DFT results

A neutral Ti interstitial in ScHf2Zr4Ti in P4/mmm (32-atom cell) was studied in HSE06, where its density of states within about 0.4 eV of the Fermi energy equals 1.142 states/eV per atom.

A Hf_Ti center in Ti-Nb-Al compound Ti2NbAl9 in I4/mmm, No. 139 (1 in 8) was studied in r2SCAN, where its density of states within about 0.4 eV of the Fermi energy equals 0.322 states/eV per atom.

A neutral Pt_Ni center in Co-Pt-Ni-Al compound CoPtNi2Al4 in I4/mmm, No. 139 (32-atom cell) was studied in SCAN+rVV10, where its density of states within about 0.4 eV of the Fermi energy equals 0.315 states/eV per atom, its degree of spin polarisation around EF equals -1.10 %, its total spin moment per cell equals 6.37 Bohr magnetons and its largest local spin magnetic moment μ_spin equals 1.401 Bohr magnetons.

Within HSE06, a Cd_Sn center in Ga-Al-Sn compound Ga5AlSn in P4/mmm, No. 123 (1 in 4) is found to have a density of states within about 0.4 eV of the Fermi energy of 0.330 states/eV per atom.

Bi substituting for Sr in SrCu2O3 in Cmmm (1 in 6) was studied in r2SCAN, where its density of states within about 0.4 eV of the Fermi energy equals 0.311 states/eV per atom.

the Ru-Ag-Cu-Ni compound Ru4Ag2CuNi5 in Cm, No. 8 was studied in r2SCAN, where its density of states within about 0.4 eV of the Fermi energy equals 0.907 states/eV per atom, its degree of spin polarisation around EF equals -14.67 % and its largest local spin magnetic moment μ_spin equals 1.469 Bohr magnetons.

Within HSEsol, an Au_Pd center in Mg-Pd-Ag compound MgPd2Ag in P4/mmm, No. 123 (1 in 16) (remark: doubtful: the average over energy may be far from the value at the Fermi level itself, and can even change the other way) is found to have a density of states within about 0.4 eV of the Fermi energy of 0.217 states/eV per atom.

HfTi7N4 in Imm2 was studied in mBEEF, where its density of states within about 0.4 eV of the Fermi energy equals 0.475 states/eV per atom.

A neutral Te interstitial in Sc2TeSe in R-3m (28-atom cell) was studied in r2SCAN, where its density of states within about 0.4 eV of the Fermi energy equals 0.579 states/eV per atom.

Within HSE06, a neutral N_C center (next to 6 Hf) in Hf3TiC2N2 in P4/mmm, No. 123 (32-atom cell) is found to have a density of states within about 0.4 eV of the Fermi energy of 0.246 states/eV per atom.

Within N12-SX, the magnesium scandium selenide Mg4ScSe5 in I4/mmm, No. 139 is found to have a density of states within about 0.4 eV of the Fermi energy of 0.184 states/eV per atom.

Within PBEsol, the hafnium arsenide Hf2As in P31m, No. 157 is found to have a density of states within about 0.4 eV of the Fermi energy of 0.715 states/eV per atom.

Within r2SCAN, the hafnium tantalum vanadium carbide Hf2Ta3VC6 in C2/m, No. 12 is found to have a density of states within about 0.4 eV of the Fermi energy of 0.303 states/eV per atom.

Within PBEsol, a Cr_Nb center in Nb-In compound Nb2In in I4/mmm, No. 139 (1 in 18) is found to have a density of states within about 0.4 eV of the Fermi energy of 0.837 states/eV per atom.

Pb substituting for Mg in Mg2Pd3Sn3 in P63/mcm (1 in 8) was studied in WC, where its density of states within about 0.4 eV of the Fermi energy equals 0.349 states/eV per atom.

An In_Ag center (site 1 of 3) in strontium silver arsenide SrAg6As2 in P4/mmm, No. 123 (1 in 24) was studied in HSE06, where its density of states within about 0.4 eV of the Fermi energy equals 0.268 states/eV per atom.

A neutral Ti_Nb center (site 2 of 5) in Ti-Nb-Al compound TiNb14Al in P4/mmm, No. 123 (32-atom cell) was studied in r2SCAN+SOC, where its density of states within about 0.4 eV of the Fermi energy equals 1.190 states/eV per atom.

the yttrium indium telluride Y10In3Te3 in P-62m, No. 189 was studied in r2SCAN+rVV10, where its density of states within about 0.4 eV of the Fermi energy equals 0.695 states/eV per atom.

A neutral Cu_Al center (site 2 of 3) in Ir-Ni-Cu-Al compound IrNiCu2Al4 in Cmm2, No. 35 (32-atom cell) was studied in r2SCAN, where its density of states within about 0.4 eV of the Fermi energy equals 0.224 states/eV per atom.

La3Rh2CuIn3 in P31m was studied in HSE06, where its density of states within about 0.4 eV of the Fermi energy equals 0.529 states/eV per atom.

AlB2-type yttrium diboride was studied in r2SCAN+rVV10, where its density of states within about 0.4 eV of the Fermi energy equals 0.293 states/eV per atom.

Within r2SCAN+rVV10, an Au_Ru center in ruthenium dinitride (RuN2) in Pnnm, No. 58 (1 in 8) is found to have a density of states within about 0.4 eV of the Fermi energy of 0.319 states/eV per atom.

Within optPBE-vdW, the Ba-Zn-Bi compound BaZn2Bi2 in I4/mmm, No. 139 is found to have a density of states within about 0.4 eV of the Fermi energy of 0.257 states/eV per atom.

BaNiGa2 in Cmcm was studied in BEEF-vdW, where its density of states within about 0.4 eV of the Fermi energy equals 0.581 states/eV per atom.

Within N12, an Ag_Au center in Ni-Au compound NiAu2 in I4/mmm, No. 139 (1 in 18) is found to have a density of states within about 0.4 eV of the Fermi energy of 1.140 states/eV per atom.

Within r2SCAN+rVV10, a Ni_Au center in Hf-Au-Ag compound HfAuAg in P4/nmm, No. 129 (1 in 8) is found to have a density of states within about 0.4 eV of the Fermi energy of 0.394 states/eV per atom.

Within vdW-DF, a neutral Pd_Hf center in Hf-V-Pd compound Hf2VPd9 in P4/mmm, No. 123 (24-atom cell) is found to have a density of states within about 0.4 eV of the Fermi energy of 0.566 states/eV per atom, a degree of spin polarisation around EF of 35.33 %, a total spin moment per cell of 1.93 Bohr magnetons and a largest local spin magnetic moment μ_spin of 1.287 Bohr magnetons.

Within HSE06, a Ni_Si center (site 3 of 3) in lanthanum rhodium platinum silicide La2RhPt3Si4 in P-4m2, No. 115 (6.25% Ni) (remark: doubtful: the average over energy may be far from the value at the Fermi level itself, and can even change the other way) is found to have a density of states within about 0.4 eV of the Fermi energy of 0.363 states/eV per atom.

An Ag_Cu center in Pt-Cu-Ga compound Pt5Cu2Ga in Pbam, No. 55 (1 in 8) was studied in SOGGA, where its density of states within about 0.4 eV of the Fermi energy equals 0.654 states/eV per atom.

Within HISS, NbV3Rh4In2 in Amm2 (remark: doubtful: the average over energy may be far from the value at the Fermi level itself, and can even change the other way) is found to have a density of states within about 0.4 eV of the Fermi energy of 0.414 states/eV per atom.

Within PBEsol, Sn substituting for Ga (site 1 of 5) in Ba2CuGa7 in Cmm2 (1 in 21) (remark: doubtful) is found to have a density of states within about 0.4 eV of the Fermi energy of 0.339 states/eV per atom.

A Ti_Mo center (site 3 of 3) in Ta-W-Mo compound Ta6WMo5 in C2/m, No. 12 (1 in 10) was studied in optPBE-vdW, where its density of states within about 0.4 eV of the Fermi energy equals 0.810 states/eV per atom.